First-principles data

DFT-r2SCAN gives Pd2In (Pnma) (remark: not checked against measurements) a share of the Fermi surface area (open sheets) of 98 % and a share of the Fermi surface area (closed electron pockets) of 2 %.